[harmonic transition-state theory on optB88-vdW//rev-vdW-DF2] reaction Cu(C2H5)* + H* → Cu* + C2H6* on Al/Cu-terminated η2-CuAl(001) (axes b < c < a) (remark: the same calculation in rev-vdW-DF2 missed its lab check on barriers): log₁₀(k_−1/s⁻¹), reverse step, per site with θ = 1 for each reacting adsorbate, T = 300 °C = 3.4
[HSE06] hafnium zirconate in No. 7, Sc_Hf–W_Hf center, polar orthorhombic phase, Hf and Zr in alternate (001) planes, charge 0, spin 1/2, about C1 symmetry, nucleus: Zr with 7 O at 2.03 to 2.27 Å, 3.41 Å from the atom with the most spin (remark: hardly checked against measurements for such a metal; the isotropic part lacks core polarization): Zr-91 spin-dipolar hyperfine constant A_dip (A∥ = A_iso + 2A_dip) = -0.73 MHz
[r²SCAN+rVV10//rev-vdW-DF2] the reaction HCOOH* → HCOO* + H* on Ru(0001) precovered with 2.9 tmm per nm², 1.02 nm² cell, tmm: trimethylenemethane (remark: the same calculation in rev-vdW-DF2 missed its lab check on clean surfaces' barriers; the barrier may be too high, as the path starts above the reactants' lowest state; any barrier to entering the layer is left out): ETS − E(gas-phase reactant) = -0.30 eV
[rev-vdW-DF2//r²SCAN+rVV10] Si(111) with every top Si atom bearing a single Cl, etch step (*Si)2SiCl2 + Cl(g) → (*Si)SiCl3 + *Si• (Cl• breaking the Si-Si back bond; once the site has reacted with 1 Cl2), simulation cell with a 1.15 nm² cross-section parallel to the surface (remark: r2SCAN+rVV10 missed its lab check on barriers; an adsorbed atom starts beneath the surface; includes the strain of a crowded layer; semilocal DFT tends to lower or remove radicals' barriers; without the halogen atom's spin-orbit coupling): relative energy of the transition state, with the separated reactants as zero = -0.35 eV
[rev-vdW-DF2//r²SCAN+rVV10] fluorinated monoclinic ZrO2(-111), with 18.0 F per nm², ligand transfer F* + Sn(acac)2 → acac* + SnF(acac), which hands acac to a top Zr atom (originally bonded to 5 F and 3 O), 1.33 nm² cell (remark: r2SCAN+rVV10 missed its lab check on barriers; a lower path may exist; a more strongly bound state lies off this path; the saddle covers only part of the step; the starting site has a lower form; the surface is metastable, as it has a lower form): overall barrier including desorption (largest rise from any state to a later one) = 1.22 eV
[ωB97M-V//r²SCAN+rVV10] bulk CuCl crystal in F-43m, etch reaction CuCl(s) + 2 pyridine(g) → CuCl(py)2(g) (py = pyridine) (remark: only r2SCAN+rVV10 has a lab check's verdict): overall ΔE per removed atom = 0.20 eV
[LAK on r²SCAN geometries] amorphous In-Ga-Zn oxide (In:Ga:Zn = 2:3:1), In atom (bonded to 5 O and 1 H; to 6 O without the defect; 2.31 Å from the defect) at an O vacancy holding one H (charge +1; as H on metal; the missing O was bonded to 2 In and 2 Ga; nearest metals Ga at 1.9 Å, Ga at 2.4 Å, In at 2.4 Å, In at 2.8 Å and In at 3.4 Å) (remark: such values missed their lab check, which had only other elements; a learned potential made the glass): ¹¹⁵In C_Q = 154 MHz
[HSE06] diamond-cubic germanium in No. 227, Fe_Ge center, at the measured lattice, charge -2, spin 2, about D2d symmetry, nucleus: Ge with 4 Ge at 2.45 Å, 7.99 Å from the atom with the most spin, mean of 8 alike (remark: the isotropic part lacks core polarization): ⁷³Ge isotropic HF parameter a = -0.94 MHz, ⁷³Ge dipolar hyperfine constant T (A∥ = a_iso + 2T) = -0.05 MHz